Calculated properties

Calculations on the As–vacancy pair (E center) in Si (charge 0, spin 1/2, about Cs symmetry, nucleus: Si with 3 Si at 2.34 Å, with the most spin) with DD-PBE0 on HSE06 geometries yield a Voronoi spin population of the atom of 0.487 electrons.
With PBEsol on HSE06 geometries, we obtain for a C self-interstitial complexed with P at the Si position in 4H-SiC (space group P6₃mc, No. 186) (4H polytype, charge +1, spin 1, on the hexagonal site of Si, about Cs symmetry, nucleus: Si with 4 C at 1.79 to 1.88 Å, 1.79 Å from the atom with the most spin, mean of 2 alike) a Voronoi spin population of the atom of 0.053 electrons.